We ran binary-encounter-Bethe (BEB) theory on G0W0 levels//ωB97X-D3(BJ) on gaseous RuI2(CO)4 (name: tetracarbonyldiiodoruthenium) (remark: not checked against measurements) and found that its electron-impact ionization rate coefficient (Maxwellian electrons, kT = 2 eV) is 1.6e-15 m³/s, its electron-impact ionization rate coefficient (Maxwellian electrons, kT = 3 eV) is 1e-14 m³/s, its electron-impact ionization rate coefficient (Maxwellian electrons, kT = 5 eV) is 5.2e-14 m³/s and its electron-impact ionization rate coefficient (Maxwellian electrons, kT = 10 eV) is 2.2e-13 m³/s. We ran binary-encounter-Bethe (BEB) theory on G0W0 levels//ωB97X-D3(BJ) on gaseous Mo(allyl)(CO) (name: (allyl)(carbonyl)molybdenum) (remark: not checked against measurements; a ground state's spin is unsure) and found that its electron-impact ionization rate coefficient (Maxwellian electrons, kT = 2 eV) is 1.9e-15 m³/s, its electron-impact ionization rate coefficient (Maxwellian electrons, kT = 3 eV) is 9.6e-15 m³/s, its electron-impact ionization rate coefficient (Maxwellian electrons, kT = 5 eV) is 4.2e-14 m³/s and its electron-impact ionization rate coefficient (Maxwellian electrons, kT = 10 eV) is 1.7e-13 m³/s. We ran binary-encounter-Bethe (BEB) theory on G0W0 levels//ωB97X-D3(BJ) on gaseous SeF3 (name: selenium trifluoride) (remark: not checked against measurements) and found that its electron-impact ionization rate coefficient (Maxwellian electrons, kT = 2 eV) is 4e-17 m³/s, its electron-impact ionization rate coefficient (Maxwellian electrons, kT = 3 eV) is 4.9e-16 m³/s, its electron-impact ionization rate coefficient (Maxwellian electrons, kT = 5 eV) is 4.7e-15 m³/s and its electron-impact ionization rate coefficient (Maxwellian electrons, kT = 10 eV) is 3.3e-14 m³/s. When gaseous GaCl (name: gallium monochloride) is calculated with binary-encounter-Bethe (BEB) theory on G0W0 levels//ωB97X-D3(BJ) (remark: not checked against measurements), the electron-impact ionization rate coefficient (Maxwellian electrons, kT = 2 eV) is 2.6e-16 m³/s, the electron-impact ionization rate coefficient (Maxwellian electrons, kT = 3 eV) is 2e-15 m³/s, the electron-impact ionization rate coefficient (Maxwellian electrons, kT = 5 eV) is 1.2e-14 m³/s and the electron-impact ionization rate coefficient (Maxwellian electrons, kT = 10 eV) is 5.7e-14 m³/s. We ran binary-encounter-Bethe (BEB) theory on G0W0 levels//ωB97X-D3(BJ) on gaseous Sn(vinyl) (name: vinyltin) (remark: not checked against measurements) and found that its electron-impact ionization rate coefficient (Maxwellian electrons, kT = 2 eV) is 1.4e-15 m³/s, its electron-impact ionization rate coefficient (Maxwellian electrons, kT = 3 eV) is 6.6e-15 m³/s, its electron-impact ionization rate coefficient (Maxwellian electrons, kT = 5 eV) is 2.8e-14 m³/s and its electron-impact ionization rate coefficient (Maxwellian electrons, kT = 10 eV) is 1e-13 m³/s. When gaseous Zr(SMe)4 (name: tetrakis(methanethiolato)zirconium) is calculated with binary-encounter-Bethe (BEB) theory on G0W0 levels//ωB97X-D3(BJ) (remark: not checked against measurements), the electron-impact ionization rate coefficient (Maxwellian electrons, kT = 2 eV) is 1.6e-15 m³/s, the electron-impact ionization rate coefficient (Maxwellian electrons, kT = 3 eV) is 1.1e-14 m³/s, the electron-impact ionization rate coefficient (Maxwellian electrons, kT = 5 eV) is 6.2e-14 m³/s and the electron-impact ionization rate coefficient (Maxwellian electrons, kT = 10 eV) is 2.8e-13 m³/s. When gaseous Ni(CO)2(NH3) (name: amminedicarbonylnickel) is calculated with binary-encounter-Bethe (BEB) theory on G0W0 levels//ωB97X-D3(BJ) (remark: not checked against measurements), the electron-impact ionization rate coefficient (Maxwellian electrons, kT = 2 eV) is 9e-16 m³/s, the electron-impact ionization rate coefficient (Maxwellian electrons, kT = 3 eV) is 4.6e-15 m³/s, the electron-impact ionization rate coefficient (Maxwellian electrons, kT = 5 eV) is 2.1e-14 m³/s and the electron-impact ionization rate coefficient (Maxwellian electrons, kT = 10 eV) is 9.6e-14 m³/s. When gaseous MoO2Cl2(thf) (name: dichlorodioxo(tetrahydrofuran)molybdenum) is calculated with binary-encounter-Bethe (BEB) theory on G0W0 levels//ωB97X-D3(BJ) (remark: not checked against measurements), the electron-impact ionization rate coefficient (Maxwellian electrons, kT = 2 eV) is 3.6e-16 m³/s, the electron-impact ionization rate coefficient (Maxwellian electrons, kT = 3 eV) is 3.7e-15 m³/s, the electron-impact ionization rate coefficient (Maxwellian electrons, kT = 5 eV) is 2.8e-14 m³/s and the electron-impact ionization rate coefficient (Maxwellian electrons, kT = 10 eV) is 1.6e-13 m³/s. When gaseous RhCp(NMe3) (name: (cyclopentadienyl)(trimethylamine)rhodium) is calculated with binary-encounter-Bethe (BEB) theory on G0W0 levels//ωB97X-D3(BJ) (remark: not checked against measurements), the electron-impact ionization rate coefficient (Maxwellian electrons, kT = 2 eV) is 3.6e-15 m³/s, the electron-impact ionization rate coefficient (Maxwellian electrons, kT = 3 eV) is 1.7e-14 m³/s, the electron-impact ionization rate coefficient (Maxwellian electrons, kT = 5 eV) is 7.1e-14 m³/s and the electron-impact ionization rate coefficient (Maxwellian electrons, kT = 10 eV) is 2.8e-13 m³/s. When gaseous WF6(thf) (name: hexafluoro(tetrahydrofuran)tungsten) is calculated with binary-encounter-Bethe (BEB) theory on Hartree-Fock orbitals with an ωB97M-V threshold (remark: not checked against measurements), the electron-impact ionization rate coefficient (Maxwellian electrons, kT = 2 eV) is 8.2e-17 m³/s, the electron-impact ionization rate coefficient (Maxwellian electrons, kT = 3 eV) is 1e-15 m³/s, the electron-impact ionization rate coefficient (Maxwellian electrons, kT = 5 eV) is 1.1e-14 m³/s and the electron-impact ionization rate coefficient (Maxwellian electrons, kT = 10 eV) is 8.1e-14 m³/s. We ran binary-encounter-Bethe (BEB) theory on G0W0 levels//ωB97X-D3(BJ) on gaseous Mg(SiMe3)2 (name: bis(trimethylsilyl)magnesium) (remark: not checked against measurements) and found that its electron-impact ionization rate coefficient (Maxwellian electrons, kT = 2 eV) is 1.7e-15 m³/s, its electron-impact ionization rate coefficient (Maxwellian electrons, kT = 3 eV) is 1.1e-14 m³/s, its electron-impact ionization rate coefficient (Maxwellian electrons, kT = 5 eV) is 5.7e-14 m³/s and its electron-impact ionization rate coefficient (Maxwellian electrons, kT = 10 eV) is 2.6e-13 m³/s. When gaseous SnF(OH)3 (name: fluorotrihydroxotin) is calculated with binary-encounter-Bethe (BEB) theory on G0W0 levels//ωB97X-D3(BJ) (remark: not checked against measurements), the electron-impact ionization rate coefficient (Maxwellian electrons, kT = 2 eV) is 7.7e-17 m³/s, the electron-impact ionization rate coefficient (Maxwellian electrons, kT = 3 eV) is 9.5e-16 m³/s, the electron-impact ionization rate coefficient (Maxwellian electrons, kT = 5 eV) is 8.4e-15 m³/s and the electron-impact ionization rate coefficient (Maxwellian electrons, kT = 10 eV) is 5.5e-14 m³/s. When gaseous Sn(Me-amd)2 (name: bis(N,N'-dimethylacetamidinato)tin) is calculated with binary-encounter-Bethe (BEB) theory on Hartree-Fock orbitals with an ωB97M-V threshold (remark: not checked against measurements), the electron-impact ionization rate coefficient (Maxwellian electrons, kT = 2 eV) is 1.9e-15 m³/s, the electron-impact ionization rate coefficient (Maxwellian electrons, kT = 3 eV) is 1e-14 m³/s, the electron-impact ionization rate coefficient (Maxwellian electrons, kT = 5 eV) is 5.2e-14 m³/s and the electron-impact ionization rate coefficient (Maxwellian electrons, kT = 10 eV) is 2.4e-13 m³/s. We ran binary-encounter-Bethe (BEB) theory on G0W0 levels//ωB97X-D3(BJ) on gaseous Ni(MeCp)F (name: fluoro(methylcyclopentadienyl)nickel) (remark: not checked against measurements) and found that its electron-impact ionization rate coefficient (Maxwellian electrons, kT = 2 eV) is 4.1e-16 m³/s, its electron-impact ionization rate coefficient (Maxwellian electrons, kT = 3 eV) is 3.2e-15 m³/s, its electron-impact ionization rate coefficient (Maxwellian electrons, kT = 5 eV) is 2.1e-14 m³/s and its electron-impact ionization rate coefficient (Maxwellian electrons, kT = 10 eV) is 1.1e-13 m³/s. When gaseous AsMe2(NHtBu) (name: (tert-butylamino)dimethylarsine) is calculated with binary-encounter-Bethe (BEB) theory on Hartree-Fock orbitals with an ωB97M-V threshold (remark: not checked against measurements), the electron-impact ionization rate coefficient (Maxwellian electrons, kT = 2 eV) is 7.1e-16 m³/s, the electron-impact ionization rate coefficient (Maxwellian electrons, kT = 3 eV) is 5e-15 m³/s, the electron-impact ionization rate coefficient (Maxwellian electrons, kT = 5 eV) is 3.1e-14 m³/s and the electron-impact ionization rate coefficient (Maxwellian electrons, kT = 10 eV) is 1.6e-13 m³/s. We ran binary-encounter-Bethe (BEB) theory on G0W0 levels//ωB97X-D3(BJ) on gaseous GeH2Cl (name: chlorogermyl radical) (remark: not checked against measurements) and found that its electron-impact ionization rate coefficient (Maxwellian electrons, kT = 2 eV) is 2.7e-16 m³/s, its electron-impact ionization rate coefficient (Maxwellian electrons, kT = 3 eV) is 2.1e-15 m³/s, its electron-impact ionization rate coefficient (Maxwellian electrons, kT = 5 eV) is 1.3e-14 m³/s and its electron-impact ionization rate coefficient (Maxwellian electrons, kT = 10 eV) is 6.4e-14 m³/s. When gaseous V(NtBu)H3 (name: (tert-butylimido)trihydridovanadium) is calculated with binary-encounter-Bethe (BEB) theory on Hartree-Fock orbitals with an ωB97M-V threshold (remark: not checked against measurements; its ionization threshold is unsure), the electron-impact ionization rate coefficient (Maxwellian electrons, kT = 2 eV) is 3.1e-16 m³/s, the electron-impact ionization rate coefficient (Maxwellian electrons, kT = 3 eV) is 2.8e-15 m³/s, the electron-impact ionization rate coefficient (Maxwellian electrons, kT = 5 eV) is 2e-14 m³/s and the electron-impact ionization rate coefficient (Maxwellian electrons, kT = 10 eV) is 1.1e-13 m³/s. We ran binary-encounter-Bethe (BEB) theory on G0W0 levels//ωB97X-D3(BJ) on gaseous SiMe2F2 (name: difluorodimethylsilane) (remark: not checked against measurements) and found that its electron-impact ionization rate coefficient (Maxwellian electrons, kT = 2 eV) is 7.2e-17 m³/s, its electron-impact ionization rate coefficient (Maxwellian electrons, kT = 3 eV) is 9.2e-16 m³/s, its electron-impact ionization rate coefficient (Maxwellian electrons, kT = 5 eV) is 8.5e-15 m³/s and its electron-impact ionization rate coefficient (Maxwellian electrons, kT = 10 eV) is 5.7e-14 m³/s. When gaseous SiHFI2 (name: fluorodiiodosilane) is calculated with binary-encounter-Bethe (BEB) theory on G0W0 levels//ωB97X-D3(BJ) (remark: not checked against measurements), the electron-impact ionization rate coefficient (Maxwellian electrons, kT = 2 eV) is 5.6e-16 m³/s, the electron-impact ionization rate coefficient (Maxwellian electrons, kT = 3 eV) is 4.4e-15 m³/s, the electron-impact ionization rate coefficient (Maxwellian electrons, kT = 5 eV) is 2.6e-14 m³/s and the electron-impact ionization rate coefficient (Maxwellian electrons, kT = 10 eV) is 1.2e-13 m³/s. We ran binary-encounter-Bethe (BEB) theory on G0W0 levels//ωB97X-D3(BJ) on gaseous Si(OMe)2(OEt) (name: ethoxodimethoxosilicon) (remark: not checked against measurements) and found that its electron-impact ionization rate coefficient (Maxwellian electrons, kT = 2 eV) is 4.6e-16 m³/s, its electron-impact ionization rate coefficient (Maxwellian electrons, kT = 3 eV) is 3.6e-15 m³/s, its electron-impact ionization rate coefficient (Maxwellian electrons, kT = 5 eV) is 2.4e-14 m³/s and its electron-impact ionization rate coefficient (Maxwellian electrons, kT = 10 eV) is 1.3e-13 m³/s. We ran binary-encounter-Bethe (BEB) theory on G0W0 levels//ωB97X-D3(BJ) on gaseous SiH2FI (name: fluoroiodosilane) (remark: not checked against measurements) and found that its electron-impact ionization rate coefficient (Maxwellian electrons, kT = 2 eV) is 3.1e-16 m³/s, its electron-impact ionization rate coefficient (Maxwellian electrons, kT = 3 eV) is 2.5e-15 m³/s, its electron-impact ionization rate coefficient (Maxwellian electrons, kT = 5 eV) is 1.6e-14 m³/s and its electron-impact ionization rate coefficient (Maxwellian electrons, kT = 10 eV) is 7.5e-14 m³/s. When gaseous MoCpCl(CO) (name: carbonylchloro(cyclopentadienyl)molybdenum) is calculated with binary-encounter-Bethe (BEB) theory on G0W0 levels//ωB97X-D3(BJ) (remark: not checked against measurements), the electron-impact ionization rate coefficient (Maxwellian electrons, kT = 2 eV) is 1.3e-15 m³/s, the electron-impact ionization rate coefficient (Maxwellian electrons, kT = 3 eV) is 7.8e-15 m³/s, the electron-impact ionization rate coefficient (Maxwellian electrons, kT = 5 eV) is 4.1e-14 m³/s and the electron-impact ionization rate coefficient (Maxwellian electrons, kT = 10 eV) is 1.9e-13 m³/s. When gaseous BH2F (name: fluoroborane) is calculated with binary-encounter-Bethe (BEB) theory on G0W0 levels//ωB97X-D3(BJ) (remark: not checked against measurements), the electron-impact ionization rate coefficient (Maxwellian electrons, kT = 2 eV) is 2e-17 m³/s, the electron-impact ionization rate coefficient (Maxwellian electrons, kT = 3 eV) is 2.6e-16 m³/s, the electron-impact ionization rate coefficient (Maxwellian electrons, kT = 5 eV) is 2.5e-15 m³/s and the electron-impact ionization rate coefficient (Maxwellian electrons, kT = 10 eV) is 1.8e-14 m³/s. We ran binary-encounter-Bethe (BEB) theory on G0W0 levels//ωB97X-D3(BJ) on gaseous ReI2 (name: rhenium diiodide) (remark: not checked against measurements) and found that its electron-impact ionization rate coefficient (Maxwellian electrons, kT = 2 eV) is 1e-15 m³/s, its electron-impact ionization rate coefficient (Maxwellian electrons, kT = 3 eV) is 7.1e-15 m³/s, its electron-impact ionization rate coefficient (Maxwellian electrons, kT = 5 eV) is 3.8e-14 m³/s and its electron-impact ionization rate coefficient (Maxwellian electrons, kT = 10 eV) is 1.6e-13 m³/s.